DFT results

Calculations on InAl3As3Sb (P3m1) with GGA-PBEsol yield a hole mass (harmonic mean over directions) of 0.179 m_e, a shear modulus (Hill average) of 31.46 GPa, a Young's modulus (Hill average) of 80.72 GPa, an elastic constant C11 of 107.4 GPa and an elastic constant C12 of 42.95 GPa. Calculations on Ga4Se3Te3 (Cm) with rMS-RPBEl (remark: doubtful) yield a hole mass (harmonic mean over directions) of 0.923 m_e. With HSE06, we obtain for Cs3K2AuAs2 (R-3m) (remark: doubtful) a hole mass (harmonic mean over directions) of 1.052 m_e. Calculations on PbMnBr4 (P2/m) with rVV10 (remark: doubtful) yield a hole mass (harmonic mean over directions) of 1.504 m_e. Calculations on SiGe3S8 (I-42m) with r2SCAN+D3(BJ) (remark: doubtful) yield a hole mass (harmonic mean over directions) of 1.001 m_e and a Poisson's ratio (Hill average) of 0.252. Calculations on NaHgF3 (R3c) with LDA (remark: doubtful) yield a hole mass (harmonic mean over directions) of 2.248 m_e. Calculations on In2TiF6 (C2/m) with GGA-PBEsol yield a hole mass (harmonic mean over directions) of 0.686 m_e, a shear modulus (Hill average) of 6.99 GPa, a Young's modulus (Hill average) of 18.26 GPa, a Poisson's ratio (Hill average) of 0.306 and a longitudinal speed of sound in a polycrystal of 2.453 km/s. With GGA-PBEsol, we obtain for chalcopyrite BeGeN2 a hole mass (harmonic mean over directions) of 0.544 m_e, a shear modulus (Hill average) of 145.4 GPa, a Young's modulus (Hill average) of 351.8 GPa, an elastic constant C11 of 319.2 GPa and an elastic constant C12 of 140.6 GPa. Calculations on In3GaAl2P6 (Cm) with SCAN+rVV10 yield a hole mass (harmonic mean over directions) of 0.265 m_e. With PBEsol+U, we obtain for Bi2VSbO8 (I-4) a hole mass (harmonic mean over directions) of 1.274 m_e. With r²SCAN, we obtain for PbBiPO5 (P-1) a hole mass (harmonic mean over directions) of 2.190 m_e. Calculations on SrSiO3 (Pna2_1) with r²SCAN (remark: doubtful) yield a hole mass (harmonic mean over directions) of 6.009 m_e. With GGA-PBEsol, we obtain for Sr2ZnPAs (P21/m) a hole mass (harmonic mean over directions) of 0.151 m_e, a shear modulus (Hill average) of 17.78 GPa, a Young's modulus (Hill average) of 46.47 GPa, a Poisson's ratio (Hill average) of 0.306 and a longitudinal speed of sound in a polycrystal of 3.857 km/s. Calculations on CaAlSiO4F (C2/c) with r²SCAN yield a hole mass (harmonic mean over directions) of 2.844 m_e, a shear modulus (Hill average) of 82.75 GPa, a Young's modulus (Hill average) of 207.4 GPa, a Poisson's ratio (Hill average) of 0.253, a longitudinal speed of sound in a polycrystal of 8.537 km/s and a transverse speed of sound in a polycrystal of 4.907 km/s. With GGA-PBEsol, we obtain for Bi2Ge2O7 (C2/m) a hole mass (harmonic mean over directions) of 1.132 m_e. Calculations on Mg2MnBr6 (P-31m) with r2SCAN+rVV10 (remark: doubtful) yield a hole mass (harmonic mean over directions) of 1.275 m_e. With AM05, we obtain for SrSnSeS (Cm) a hole mass (harmonic mean over directions) of 0.171 m_e. With r²SCAN, we obtain for CaGaAsO (P63mc) a hole mass (harmonic mean over directions) of 0.235 m_e. Calculations on Li2GeSO2 (Cc) with r²SCAN yield a hole mass (harmonic mean over directions) of 1.408 m_e and an energy of mixing from Li2GeO3 and Li2GeS3 in the Imm2 structure of 116.0 meV/atom. Calculations on AuPO4 (C2/c) with N12 (remark: doubtful: it relaxed to a cell whose proportions differ from the given one's by over 8%) yield a hole mass (harmonic mean over directions) of 2.219 m_e, a shear modulus (Hill average) of 16.34 GPa, a Young's modulus (Hill average) of 41.14 GPa, a Poisson's ratio (Hill average) of 0.259, a longitudinal speed of sound in a polycrystal of 3.045 km/s and a transverse speed of sound in a polycrystal of 1.737 km/s. With GGA-PBEsol, we obtain for Ba2Al3GaO8 (P3) (remark: doubtful) a hole mass (harmonic mean over directions) of 2.337 m_e. With HISS, we obtain for LaYO3 (C2/m) (remark: doubtful) a hole mass (harmonic mean over directions) of 1.809 m_e. With HLE17, we obtain for NaRaIrH6 (F-43m) (remark: doubtful) a hole mass (harmonic mean over directions) of 7.875 m_e. Calculations on InAl4P2As3 (Imm2) with PBEsol+D3(BJ) yield a hole mass (harmonic mean over directions) of 0.263 m_e.